According to SCAN+rVV10, Ge2S3SiSnTe5 (space group P1, triclinic) (remark: doubtful: it includes the strain energy of another functional's geometry) has an energy of mixing ΔE_mix (reference states: SnGe2SiTe8 and SnGe2SiS8, both in space group P-4) of 12.14 meV per atom.

According to PBEsol+D3(BJ), SnGe2SiTe4S4 (space group P2) (remark: doubtful: it includes the strain energy of another functional's geometry) has an energy of mixing ΔE_mix (reference states: SnGe2SiTe8 and SnGe2SiS8, both in space group P-4) of 33.96 meV per atom.